Calculations on LiRuBr6 (R-3, rhombohedral) with TASK (remark: not the ground state) yield a magnetization M of 0.38 μB per atom.
With DFT (LDA), we obtain for FeNi2Te3 (R-3c, rhombohedral) (remark: doubtful: it includes the strain energy of another functional's geometry) a formation energy per atom of -0.08 eV atom⁻¹.
Calculations on CsKBe2Br6 (Cm, monoclinic) (-0.75% (100) biaxial strain) with DFT (r2SCAN) yield a maximum first-shell bond length around bromine of 2.284 Å and a lattice strain perpendicular to the (100) planes of 0.455 %.
Calculations on Sr2Mg2SiGe (Pmc21, orthorhombic) with DFT-PBEsol (remark: without LO-TO splitting) yield a highest-frequency Γ mode without LO–TO splitting of 267 cm-1.
With DFT (r2SCAN), we obtain for Ag2HgSnS4 (I-42m, tetragonal) (ε = +1% along [001], all other strain components zero) a calculated smallest direct gap of 0.299 eV. Experimentally, unstrained Ag2HgSnS4 (wurtzite-stannite, Pmn21) has a band gap of 1.32 eV.
Calculations on Ba2CaNbO6 (C2/m, monoclinic) (under uniaxial strain of -1.5% in the [100] direction) with DFT (r2SCAN) yield a maximum first-shell bond length around niobium of 1.988 Å and a mean transverse strain ε_trans of 0.433 %.
Calculations on SrSn2N2 (R-3m, rhombohedral) with SevenNet-l3i5+D3(BJ) (machine-learned potential) (remark: doubtful: it relaxed to a cell whose proportions differ from the given one's by over 8%) yield a polycrystalline shear modulus in the Voigt-Reuss-Hill approximation of 18.16 GPa, a Hill Young's modulus EH of 50.27 GPa, a C11 of 123.4 GPa, a C12 of 51.66 GPa, a C13 of 46.75 GPa and a C33 of 111.8 GPa.
With DFT (LDA), we obtain for CaTl2I4 (C2/m) a calculated smallest direct gap of 2.555 eV.
Calculations on RuCuSn (P4/nmm) with DFT (r2SCAN) yield a wavenumber of the lowest-lying optical phonon at the Brillouin zone centre (negative if imaginary) of 72.86 cm-1.
Calculations on MgCu5 (P6/mmm, hexagonal) with SevenNet-0 (machine-learned potential) yield a K0 of 112 GPa.
With CAM-B3LYP+SOC, we obtain for ScAlO3 (R3c, rhombohedral) a calculated energy gap of 9.94 eV.
Calculations on SrPdTe (I41md, tetragonal) with PET-OMAD-S (machine-learned potential) (remark: without LO-TO splitting) yield a highest-frequency Γ mode without LO–TO splitting of 194 cm-1.
Calculations on Hg2ZnTe3 (Imm2, orthorhombic) with DFT-PBEsol yield a polycrystalline shear modulus in the Voigt-Reuss-Hill approximation of 16.73 GPa, a Hill Young's modulus EH of 44.58 GPa, a VRH Poisson's ratio of 0.333, a polycrystalline longitudinal sound velocity of 3.019 km s⁻¹, a transverse sound velocity vt of the polycrystalline aggregate of 1.512 km s⁻¹ and an elastic Debye temperature θD of 158.8 K.
With WC, we obtain for SrCa3O4 (Pm-3m) (remark: doubtful: it includes the strain energy of another functional's geometry) a mixing enthalpy with respect to Fm-3m SrO and Fm-3m CaO of 41.37 meV atom⁻¹.
With DFT-PBEsol, we obtain for Mg3GeTe4 (I-42m, tetragonal) a directional harmonic mean hole mass ⟨1/mh*⟩⁻¹ of 0.626 m₀, a polycrystalline shear modulus in the Voigt-Reuss-Hill approximation of 2.80 GPa, a Hill Young's modulus EH of 8.17 GPa, a C11 of 41.35 GPa and a C12 of 31.62 GPa.
With PET-MAD-S 1.6 (machine-learned potential), we obtain for CsRbCaBr4 (I4mm, tetragonal) a C44 of 3.45 GPa, a VRH Poisson's ratio of 0.309, a polycrystalline longitudinal sound velocity of 2.665 km s⁻¹, a transverse sound velocity vt of the polycrystalline aggregate of 1.401 km s⁻¹ and an elastic Debye temperature θD of 135.9 K.
Calculations on rock-salt NaCl (Fm-3m, cubic) with DFT (r2SCAN) yield a calculated energy gap of 6.04 eV. When it is measured, the band gap is 8.6 eV (298 K).
Calculations on GaAlNP (Pmc21, orthorhombic) with DFT (r2SCAN) yield an effective mass of electrons of 0.28 m₀.
With DFT-PBEsol, we obtain for PtNi3O6 (R3) (+3% biaxial strain in the (0001) plane) a wavenumber of the lowest-lying optical phonon at the Brillouin zone centre (negative if imaginary) of 169.1 cm-1.
With HSE12s, we obtain for Ga2Al3P2Sb3 (R3m, rhombohedral) (pressure: 1.5 GPa) a calculated smallest direct gap of 1.054 eV.
Calculations on Sr2SnI6 (C2/m, monoclinic) (+3% biaxial strain parallel to (001), zero out-of-plane strain) with r²SCAN50 yield a calculated energy gap of 5.09 eV.
Calculations on AgIn5S8 (P-42m, tetragonal) with DFT-PBEsol yield an elastic Debye temperature θD of 209.8 K.
Calculations on BeZn3SSe3 (P3m1, trigonal) with DFT (r2SCAN) yield a wavenumber of the lowest-lying optical phonon at the Brillouin zone centre (negative if imaginary) of 47.65 cm-1, an average ε∞ of 5.867, a directionally averaged long-wavelength refractive index of 2.422 and a birefringence Δn (ne − no) of 0.042.
Calculations on CuCoO2 delafossite with DFT (r2SCAN) yield a calculated density of 6.530 g/cm³, a mean distance to the closest neighbouring atom of 1.860 Å, a cell length a of 2.835 Å and a unit-cell parameter c of 16.93 Å. When it is measured, a = 2.85 Å (CsCl2I type).
Calculations on CaZrTi2O7 (C2) with MACE-MPA-0 (machine-learned potential) yield a volume of 14.6 Å3/atom.
Calculations on CdCN2 (R-3m, rhombohedral) with hybrid DFT (HSE06) yield a calculated smallest direct gap of 3.697 eV.
Calculations on BaScSe2 (R-3m, rhombohedral) with DFT (LDA) yield a formation energy per atom of -1.86 eV atom⁻¹.
With DFT (r2SCAN), we obtain for Ca2WSeO8 (I-4) a volume of 12.8 Å3/atom.
Calculations on GaBiS4 (Cmmm, orthorhombic) with DFT (r2SCAN) yield a volume of 23.1 Å3/atom.
Calculations on BaAu2AgZn2 (P-3m1) with DFT (r2SCAN) yield a room-temperature resistivity of 15.7 μΩ-cm.
Calculations on CuGa3As2Se2 (P-4m2) with r²SCAN+D4 yield a volume of 22.0 Å3/atom.
Calculations on KLa2NbO6 (C2/m, monoclinic) (-2% (001) biaxial strain) with hybrid DFT (HSE06) yield a calculated smallest direct gap of 5.259 eV, a strain energy per atom of 8.229 meV atom⁻¹ and a mean in-plane stress σ∥ (positive = tensile) of -4.298 GPa.